- orthorhombic Cu2S2SiTe (No. 44): r2SCAN+D3(BJ) calculated band gap 0.85 eV
- orthorhombic AgCdS4TlZn (No. 39): CAM-B3LYP calculated band gap 4.01 eV
- hexagonal Cd3Ga3PdSn2 (No. 189): PBEsol calculated band gap 0.00 eV
- monoclinic C31H19N3 (No. 9), -0.5% isotropic strain within the (001) plane: CAM-B3LYP calculated band gap 5.98 eV
- tetragonal CrHfPt6 (No. 123): PBEsol+DMFT calculated band gap 0.00 eV
- trigonal Mg4S7SeZn4 (No. 156): DD-RSH-CAM calculated band gap 3.79 eV
- trigonal Mn3Si2Te6 (manganese silicon telluride) (No. 163), 3 GPa: PBEsol+DMFT (remark: not the ground state) calculated band gap 0.00 eV
- cubic LuPd2Sb (No. 225): sX-LDA calculated band gap 0.00 eV
- trigonal HfP2Sb2Zr3 (No. 156): r2SCAN+SOC calculated band gap 0.00 eV
- Sr3Cu2O5 (Cmmm): PBEsol+DMFT calculated band gap 0.00 eV
- triclinic C8H12N4 (No. 2), 2 GPa: r2SCAN-L calculated band gap 2.97 eV
- AlCHf2 MAX phase (No. 194): HSE06 calculated band gap 0.00 eV
- tetragonal Al4CoGd2Si2 (No. 139), [110]–[001] shear strain: +4.5%: PBEsol+DMFT (remark: 4f levels left out) calculated band gap 0.00 eV
- trigonal HfS6Se2Sn3 (No. 156), under biaxial strain of +3% in the (10-10) plane, other dimensions fixed: r2SCAN+rVV10 calculated band gap 0.68 eV
- trigonal Mo3S2Te6Ti (No. 156), 4.5 GPa: HSE06 calculated band gap 0.00 eV
- tetragonal CoS2Sr (No. 129): PBEsol calculated band gap 0.00 eV